Simulation summary

formula  symmetry  system  functional  remark  result
amorphous InGaZnO<sub>4</sub> cooled from the melt at 3 K/ps  -  O atom (neighbours Ga at 1.85 Å (which has 4 O), Ga at 1.96 Å (4 O), In at 2.17 Å (6 O); 2.79 Å from the defect) at an O vacancy (charge +1; the missing O was bonded to 1 Ga and 2 Zn; nearest metals Ga at 1.5 Å, Zn at 2.0 Å, Zn at 2.0 Å, Ga at 2.9 Å and Ga at 3.0 Å)  r2SCAN meta-GGA  not checked against measurements; a learned potential made the glass; this form is never the stable one in HSE06  isotropic ¹⁷O hyperfine coupling -35.6 MHz; principal ¹⁷O hyperfine value (smallest in size) -25.7 MHz; principal ¹⁷O hyperfine value (middle in size) -25.8 MHz; principal ¹⁷O hyperfine value (largest in size) -55.3 MHz
amorphous Al<sub>2</sub>O<sub>3</sub> with 7.2 OH/nm²  -  reaction Mo(MeCp)(CO)2(NO) → Mo(MeCp)(CO)(NO)* + CO (Mo(MeCp)(CO)2(NO) = dicarbonyl(methylcyclopentadienyl)(nitrosyl)molybdenum) at a full inhibitor layer of (dimethylamino)trimethylsilane (bound by SiMe3(NMe2) + H* → SiC3H9* + C2H7N; 2.7 per nm²), less one molecule per cell,, 1.11 nm² cell, gas at 10 Pa  transition-state theory on optB88-vdW//r2SCAN+rVV10  not checked against measurements; from a constrained structure, not a true saddle; one patch of a glass that a learned potential made; the slab has a lower form; the true top may be higher; with estimated vibrations  log10 of the net rate per site in s⁻¹, ignoring competing reactions (150 °C) 0.1; log10 of the net rate per site in s⁻¹, ignoring competing reactions (250 °C) -0.5; log10 of the net rate per site in s⁻¹, ignoring competing reactions (350 °C) -0.8
hexagonal gallium(III) nitride  -  interstitial H atom next to a substitutional Sn impurity at the Ga site, charge 0, Cs symmetry  PBEsol at r2SCAN's lattice  -  bond length H-Sn (at the defect, 72-site cell, one k-point) 1.837 Å
near-interface V_O in a SiO<sub>2</sub>/Si<sub>3</sub>N<sub>4</sub> stack  -  0.2 Å into the amorphous SiO2 from interface 2, at a site bonded to 2 Si  HSE06 hybrid DFT  one site in one model; a metastable level; the defect moves or rebonds away from this site; this method missed its lab check; includes rebonding  mass-weighted displacement ΔQ between the charge states (+2/+1) 14.2 amu^½ Å
tetragonal (P42/nmc) Hf0.5Zr0.5O2 with Al on 12.5% of the cation sites, Si on 6.25% of the cation sites and compensating vacancies on 3.12% of the O sites  -  stress-free, one quasi-random Hf13Zr13Al4Si2O62 cell  r2SCAN+rVV10  this method missed its lab check; the tetragonal cell is distorted, and is tetragonal only on average; linear only in small fields  mean static permittivity (at fixed strain) 26.5; lowest principal static permittivity (at fixed strain) 21.1; middle principal static permittivity (at fixed strain) 25.6; highest principal static permittivity (at fixed strain) 32.7
loss of O⁻ from WO(OH) on gas-phase electron attachment to leave neutral W(OH)  -  -  CCSD(T)//ωB97X-D3(BJ)  not checked against measurements; a ground state's spin is unsure  thermochemical threshold energy at 0 K 6.27 eV
rutile TiO<sub>2</sub> with 3 Ti replaced by Hf in a supercell of 8 formula units  -  one quasi-random cell, stress-free, space group Imm2, the ideal rutile cell's axes a ≤ b  PBEsol on r2SCAN+rVV10 geometries  this method missed its lab check  optical permittivity along a 5.95; optical permittivity along b 5.95; optical permittivity along c 7.02
bare tungsten(110)  -  reaction HfCp(OMe)3 → C8H13HfO3* + H* (by C-H scission; HfCp(OMe)3 = (cyclopentadienyl)trimethoxohafnium) at a full inhibitor layer of acetylacetone (enol) (bound by Hacac → C5H7O2* + ½ H2; 2.7 per nm²), less one molecule per cell,, 1.48 nm² cell  rev-vdW-DF2//r2SCAN+rVV10  not checked against measurements; from a constrained structure, not a true saddle  transition-state energy (relative to the separated reactants) -0.80 eV; activation barrier (from the adsorbed state) 1.08 eV; shift of the transition-state energy by the inhibitor (inhibited less uninhibited surface, each at its best site) 1.87 eV
pristine Ru(0001) compared to a-HfO<sub>2</sub> with a surface OH density of 6.7 per nm²  -  initial uptake of tricarbonyl(trimethylenemethane)ruthenium after the inhibitor butanal (100 Pa; a layer with a one-molecule gap in each cell wherever it stays), precursor at 10 Pa  transition-state theory on rev-vdW-DF2//r2SCAN+rVV10 (no better than guessing on published processes)  this method missed its lab check on sticking probabilities; first steps on ideal surfaces, not a film's selectivity; one patch of a glass that a learned potential made; the limits are for a further step that takes 1 s or no time; this approach missed its lab check on selectivity; uptake on HfO2 is rough; uptake on Ru(0001) is rough  lower limit of log10 of the uptake rate on Ru(0001) over that on HfO2 (150 °C) 8.5; lower limit of log10 of the uptake rate on Ru(0001) over that on HfO2 (250 °C) 7.3; lower limit of log10 of the uptake rate on Ru(0001) over that on HfO2 (350 °C) 6.4; upper limit of log10 of the uptake rate on Ru(0001) over that on HfO2 (150 °C) 11.0; upper limit of log10 of the uptake rate on Ru(0001) over that on HfO2 (250 °C) 9.7; upper limit of log10 of the uptake rate on Ru(0001) over that on HfO2 (350 °C) 8.2
zincblende SiGe  -  interstitial vanadium atom, an ordered alloy, in its lowest form at each charge  r2SCAN meta-GGA  the spin is unsure; not checked against measurements  isotropic principal value of the elastic dipole (positive if it expands the crystal) (charge +1, Fermi level at the valence band top) 4.9 eV
reaction Co(tmeda)* → Co* + tmeda* on Al/Co-terminated CoAl(110)  -  tmeda: tetramethylethylenediamine  r2SCAN+rVV10//rev-vdW-DF2  this method puts whole depositions too far uphill; the energy of spin polarization is rev-vdW-DF2's; the program warned about an electronic state; the slab's lower magnetic state isn't used  reaction energy (each species adsorbed separately) 1.23 eV
ruthenium aluminide  Pm-3m, cubic  ledge along [011] on the (100) surface terminated by the Al layer, unreconstructed, one layer high, from the vicinal (3 -1 1) surface with terraces 6.3 Å wide, third lowest-energy edge termination in PBEsol at midway chemical potentials, whose least coordinated atom is Al with 7 neighbours, with 1 fewer Al atom per period than the crystal and its terraces would have  DFT (PBEsol)  such dipoles came out smaller than the few measured ones  step dipole moment per period (positive if it lowers the work function) -0.845 D
the aqueous cleavage of the Si-N bond of Si(NHSiH3)3-NH2 (a cluster model of silicon nitride) by HF with HCl  -  3 further explicit waters, etchant at 1 mol/L, its parts already together, associative path  PBE0-D3(BJ)/SMD//B3LYP-D4  this method missed its lab check; in ωB97M-V/SMD it lies below a neighboring minimum, so is no barrier from that side  Gibbs energy of the second transition state relative to the separated reactants (H transfer, 25 °C) -56.7 kJ/mol
N vacancy close to the Si<sub>3</sub>N<sub>4</sub>/GaN interface for the two polar orientations of GaN  -  1.4 Å into the amorphous Si3N4 from interface 2, the N face, (000-1), of GaN against Si3N4, total charge +1, reaction: the N vacancy + H2 → 2 H on its cations  HISS + transition-state theory with a kT/h prefactor  one path at one site in one model; the bonds that change differ from those named; the reactants have a lower arrangement; not checked against measurements  log10 of the zero-point-corrected forward rate per second (at 125 °C) 3.1; log10 of the zero-point-corrected forward rate per second (at 400 °C) 7.4
interface model of monoclinic HfO<sub>2</sub>(001) on a-SiO<sub>2</sub>  -  O atom (bonded to 1 Si at 1.65 Å and 2 Hf at 2.11 to 2.44 Å; 1.5 Å from the defect's centre; 0.3 Å into the monoclinic HfO2 from the interface) at an O vacancy (charge +2; 1.8 Å into the monoclinic HfO2 from the interface) in a stack  r2SCAN ΔSCF on HSE06 geometries  atoms' shifts narrowly missed their lab check; one small model of the interface; atoms move off their sites  core-level O 1s binding-energy shift (relative to the mean line inside the monoclinic HfO2 without the defect) 1.71 eV
CH<sub>3</sub>CH(CH<sub>3</sub>)NC(CH<sub>3</sub>)NC(CH<sub>2</sub>)CH<sub>3</sub>(ads) on CoSi(100) with Co/Si termination  -  -  r2SCAN+rVV10//rev-vdW-DF2  the same calculation in rev-vdW-DF2 missed its lab check; the slab's lower magnetic state isn't used  formation energy (against CH4(g), NH3(g) and H2(g)) 5.84 eV
Zn-substituted Al(111) with 25% Zn in the first atomic layer  -  -  DFT (PBEsol)  the added element's arrangement is assumed  work function 4.04 eV
gas-phase reaction SnCl4 + HF → SnFCl3 + HCl  -  -  ωB97M(2)//PBE0-D3(BJ)  not checked against measurements  reaction enthalpy at 298 K 28.5 kJ/mol
gas-phase reaction HfBr3 → HfBr2 + Br  -  -  PBE0-D3(BJ)  -  Hf-Br distance to the leaving ligand in the reactant 2.453 Å; total Wiberg-Mayer bond order to the leaving ligand 1.10; relaxed force constant of the bond that breaks 213 N/m; Bader charge on the leaving ligand in the reactant -0.61 e; electronic dissociation energy to unrelaxed fragments 477 kJ/mol
gaseous W(dmamp)2(NtBu)2  -  from the crystal with space group P-1, 2 formula units per primitive cell  rev-vdW-DF2  -  dipole moment 2.23 D; lowest harmonic wavenumber 17 cm-1; mean W-N bond length 2.001 Å; mean W-O bond length 1.957 Å
first intermediate in the aqueous cleavage of the Si-Si bond of Si(SiH3)(PH2)(OH)-SiH3 (a cluster model of silicon with phosphorus) by OH⁻  -  3 further explicit waters, etchant at 1 mol/L, associative path; at this point: adduct  ωB97M-V/SMD//B3LYP-D4  -  Si-Si Wiberg bond order (bond to the leaving group) 0.92; intrinsic atomic orbital charge on the central Si 0.88 e; intrinsic atomic orbital charge on the leaving Si 0.30 e
gaseous MoBr2(CO)4⁻  -  doublet, anion of: dibromotetracarbonylmolybdenum  ωB97X-D3(BJ)  -  lowest Hirshfeld spin population on one carbonyl ligand 0.00; highest Hirshfeld spin population on one carbonyl ligand 0.13
gaseous Al(Me-amd)  -  name: (N,N'-dimethylacetamidinato)aluminium  CCSD(T)//ωB97X-D3(BJ)  not checked against measurements; the ion is at best metastable  anion vertical detachment energy 0.36 eV
polar orthorhombic (Pca21) ZrO2 with Cr on 6.25% of the cation sites and compensating vacancies on 1.56% of the O sites  -  stress-free, one quasi-random Zr30Cr2O63 cell, single domain, axis 1 the long one and 3 along the polarization as counted from fluorite  DFT-LDA  not checked against measurements  elastic constant C44 81 GPa; elastic constant C55 78 GPa; elastic constant C66 120 GPa